Simulation summary

We ran LAK on Sn3Si5 (space group P3m1, trigonal) and found that its density of states within about 0.2 eV of the Fermi level is 0.152 states/eV per atom.
When Sn3Pb3C4Ge2 (space group P3m1, trigonal) (under 1.5 GPa) is calculated with DFT (LDA), the computed band gap is 0.0 eV.
We ran DFT (PBEsol) on Ba2TaTiO6 (space group Fm-3m, cubic) and found that its formation energy is -3.2 eV per atom.
When Pd2AgLi (space group Fm-3m, cubic) (constrained to the Pd2AgCu lattice) is calculated with PET-OMat-S (machine-learned potential), the lowest optical phonon at the zone centre (negative if imaginary) is 123.2 cm⁻¹.
When GeBi2Se2Te2 (space group Imm2, orthorhombic) is calculated with DFT (r2SCAN), the volume is 32 Å³ per atom.
We ran DFT (PBE) on Fe4MnNi2 (space group R-3m, rhombohedral) (remark: doubtful) and found that its net magnetic moment is 1.9 μB per atom.
When Cd4SSe2Te (space group Pm) is calculated with DFT (r2SCAN), the shortest distance from Se to its first shell of neighbours is 2.628 Å and the longest distance from Se to its first shell of neighbours is 2.694 Å.
We ran SCAN on TiNbAlC (space group P-6m2, hexagonal) (P-6m2-type order, 33% pairs of dissimilar atoms) and found that its density of states within about 0.4 eV of the Fermi level is 0.318 states/eV per atom.
When Ba2SrHf3O9 (space group P-3m1, trigonal) is calculated with MACE-MPA-0 (machine-learned potential), the elastic constant C44 is 103.1 GPa, the Poisson's ratio (Hill average) is 0.249, the longitudinal speed of sound in a polycrystal is 6.077 km/s, the transverse speed of sound in a polycrystal is 3.514 km/s and the elastic Debye temperature is 474.6 K.
We ran DFT (PBEsol) on SiGe (space group P63/mmc, hexagonal) and found that its density of states within about 0.2 eV of the Fermi level is 0.366 states/eV per atom, its mean Fermi velocity is 11.02 10⁵ m/s, its shear modulus (Hill average) is 28.65 GPa, its Young's modulus (Hill average) is 77.04 GPa, its energy relative to the P-3m1 structure is 246.0 meV/atom and its Poisson's ratio (Hill average) is 0.344.
We ran DFT (PBEsol) on B3 AlP and found that its mean electron effective mass is 0.32 electron masses.
We ran DFT (PBE) on Li2LaCd (space group Fm-3m, cubic) (constrained to the Li2LaIn lattice) and found that its mean distance to the nearest neighbour is 3.087 Å and its mean distance from the Cd site to its 8 nearest neighbours is 3.087 Å.
When a free-standing 2D crystal of MoS2 (-1.2% in-plane biaxial strain) is calculated with non-SCC DFTB+LJ (tight binding) (remark: without LO-TO splitting), the highest zone-center phonon frequency is 737 cm⁻¹.
We ran r2SCAN+D3(BJ) on Hf2ZrTiO8 (space group I-4, tetragonal) (+1.2% (100) biaxial strain) (remark: doubtful) and found that its mean electron effective mass is 2.66 electron masses.
We ran hybrid DFT (HSE06) on In2PAs (space group P-4m2) and found that its computed band gap is 0.9 eV.
When VSn2S6 (space group P-3m1, trigonal) (+2% (0001) biaxial strain) is calculated with DFT (PBE), the net magnetic moment is 0.1 μB per atom.
When CsCu2I3 (space group Cmcm, orthorhombic) (+2.25% biaxial (010) strain at constant perpendicular cell length) is calculated with SCAN, the computed band gap is 2.4 eV.
We ran DFT (r2SCAN) on SnGe3 (space group R3m, rhombohedral) and found that its density of states within about 0.2 eV of the Fermi level is 0.036 states/eV per atom.
We ran PET-OMAD-S+D3(BJ) (machine-learned potential) on Cd2ZnTe3 (space group I-4m2, tetragonal) (-1% [001] uniaxial strain) and found that its lowest optical phonon at the zone centre (negative if imaginary) is 33.07 cm⁻¹.
We ran DFT (PBE) on Ca2AuN (space group Fm-3m, cubic) (under 5 GPa) (remark: doubtful: the gap is so narrow that the bands may be inverted) and found that its mean electron effective mass is 0.13 electron masses.
Experimentally, GaN (P63mc) has a band gap of 3.39 eV (bulk). We ran hybrid DFT (HSE06) on wurtzite GaN (space group P63mc, hexagonal) and found that its computed band gap is 3.2 eV.
We ran DFT (PBE) on Zr4Nb2C3N3 (space group P-3m1) and found that its density of states within about 0.4 eV of the Fermi level is 0.292 states/eV per atom.
When ScGe2BiO6 (space group Amm2, orthorhombic) is calculated with DFT (PBEsol), the volume is 14 Å³ per atom.
When BaNiS2 (space group P4/nmm, tetragonal) (+2% [001] uniaxial strain) is calculated with DFT (r2SCAN), the density of states within about 0.2 eV of the Fermi level is 0.397 states/eV per atom, the energy relative to the unstrained cell is 2.563 meV/atom and the uniaxial stress, positive in tension is 1.967 GPa.